Crystal & Symmetry & System & Functional & Remark & Result \\
\hline
SnGeS2Se2 & C2/m, monoclinic & freestanding sheet, 1 monolayer & PBEsol+D3(BJ) & - & energy of cleavage 0.5 J/m² \\
Bi4Sb4Se6TeS5 & Pm, monoclinic & - & PBEsol+D3 & doubtful: it includes the strain energy of another functional's geometry & E_mix (ref. Bi2Sb2Se3Te3 and Bi2Sb2Se3S3, both R3m) 5.569 meV/atom \\
In4GaAs2Bi3 & I-4m2 & (100) surface, 6.9 Å film & r²SCAN & - & surface energy per unit area 0.4 J/m² \\
YInN2 (110) & P4/mmm, tetragonal & d_slab = 9.5 Å & PBE & doubtful: it includes the strain energy of another functional's geometry & surface energy per unit area 0.7 J/m² \\
TiNiCuZn & P4mm, tetragonal & - & PBE & - & electronic DOS in a window of about ±0.2 eV centered on the Fermi energy 0.730 states/eV per atom; mean magnitude of the group velocity on the Fermi surface 3.066 10⁵ m/s \\
Mn2Co (001) & Fmmm, orthorhombic & d_slab = 6.0 Å & PBEsol & - & surface energy per unit area 3.3 J/m² \\
Ti3MoAl2N2 & P3m1, trigonal & O atom occupying a N lattice site (next to 6 Ti), 1/8 substitution & PBE & - & unit-cell parameter a 2.994 Å; c 13.59 Å; average of the 6 shortest interatomic distances from the doping site 2.122 Å; lattice volume change on a per-atom basis -0.135 % \\
HgPBr & Cm, monoclinic & freestanding sheet, 1 monolayer & PBE+D3(BJ) & doubtful & work function φ 3.4 eV \\
Ba2HfPbO6 & P4/mmm, tetragonal & - & r²SCAN & - & volume 15 Å³/atom \\
NbSiC2 (11-20) & P63mc, hexagonal & d_slab = 6.4 Å & PBE & - & average nearest-neighbor distance 1.892 Å; extent of the slab's atomic coordinates along the surface normal 4.948 Å; shortest interatomic distance 1.810 Å \\
Ga3AsSb2 (100) & I-4m2, tetragonal & d_slab = 8.4 Å & LDA & - & average nearest-neighbor distance 2.522 Å; extent of the slab's atomic coordinates along the surface normal 6.928 Å; shortest interatomic distance 2.413 Å \\
Mg3Ni20B6 & Fm-3m, cubic & neutral Mg-on-Ni antisite (3-fold site), supercell size: 29 atoms, reference: pure elements & MACE-MPA-0 (machine-learned potential) & - & energy of formation 0.7 eV \\
NbMo2 (010) & Fmmm, orthorhombic & d_slab = 4.5 Å & PBEsol & - & work function φ 4.5 eV \\
Ni2PAs (11-20) & P-6m2, hexagonal & d_slab = 7.0 Å & PBE & doubtful: it includes the strain energy of another functional's geometry & surface energy per unit area 0.7 J/m² \\
GaCCl & P-3m1, trigonal & neutral interstitial Ga, 24-site supercell & PBE & - & electronic DOS in a window of about ±0.4 eV centered on the Fermi energy 0.146 states/eV per atom \\
LiAlW2O8 & P2, monoclinic & - & PET-OMat-S (machine-learned potential) & - & volume 11 Å³/atom \\